Compound	Space group	Theory	Largest clamped film e31f [C/m²]	Largest harvesting figure [GPa]
BaAu2SiSeS3	P1, no. 1	r²SCAN+rVV10 and r²SCAN	0.29	0.71
Ag2GeSiS4	Pmn2_1, no. 31	r2SCAN	0.74	2.1
Ba2V3O9	P2_1, no. 4	PBEsol+U	0.57	2.0
Sr3FeMoO7	I4mm	r²SCAN+U and PBEsol+U	2.82	12.8